Calculated properties

r²SCAN run on monoclinic CuPtW2Mo3Ti (space group No. 6) finished: formation energy = -0.02 eV per atom
GGA-PBEsol run on trigonal Sn2Ni2Pd7Sb (space group No. 164) finished: density of states within about 0.4 eV of the Fermi level = 0.540 states/eV per atom
rigid-ion Morse (force field) run on rhombohedral cobalt metastannate (space group No. 148), -3% uniaxial strain along [0001] finished: energy relative to the unstrained cell = 6.233 meV/atom, uniaxial stress, positive in tension = -5.743 GPa
rigid-ion Morse (force field) run on tetragonal Al2Sr2O5 (space group No. 123) (remark: without LO-TO splitting) finished: highest zone-center phonon = 788 cm⁻¹
r²SCAN run on tetragonal LuLiH4 (space group No. 88) finished: theoretical smallest direct gap = 3.320 eV
GGA-PBEsol run on Cr8Co6PdPt (space group P2/m), on the lattice of Ti8Co6PdPt finished: longitudinal speed of sound in a polycrystal = 5.195 km/s, transverse speed of sound in a polycrystal = 3.020 km/s, elastic Debye temperature = 420.1 K
HSE run on monoclinic Ni2Ru2CoRh (space group No. 8) (remark: doubtful: the run may have ended in a false, metastable or unconverged electronic or spin state) finished: magnetic moment = 1.11 μB per atom
PET-MAD-S 1.6 (machine-learned potential) run on tetragonal NaCsPo (space group No. 129) finished: formation energy = -1.11 eV per atom
LDA run on hexagonal Zn2IrGe (space group No. 194) (remark: doubtful: it includes the strain energy of another functional's geometry) finished: formation energy = -0.22 eV per atom
HSE12 run on La4Li4SiGe3 (space group C2) finished: theoretical band gap = 0.00 eV
HSEsol run on orthorhombic Pb2IrCa (space group No. 63), -2% biaxial strain in the (001) plane finished: volume = 23.0 Å³ per atom
PET-MAD-S 1.6+D3(BJ) (machine-learned potential) run on rhombohedral ordered Hg0.5Zn0.5S0.5Se0.5 (space group No. 160), -3% biaxial strain in the (0001) plane finished: volume = 23.0 Å³ per atom
r²SCAN run on rhombohedral Co2Fe2Mn3 (space group No. 160) finished: lattice constant a = 2.425 Å, lattice constant c = 41.78 Å, density = 9.235 g/cm³, mean distance to the nearest neighbour = 2.399 Å
r²SCAN run on cubic AlIrNbLi (space group No. 216) finished: volume = 14.5 Å³ per atom
r²SCAN run on orthorhombic Ru3Mo (space group No. 25), +2% uniaxial strain along [010] finished: longest distance from Ru to its first shell of neighbours = 2.754 Å, mean transverse strain = -0.472 %
HISS run on hexagonal Bi2SnZr6 (space group No. 189) finished: density of states within about 0.2 eV of the Fermi level = 0.250 states/eV per atom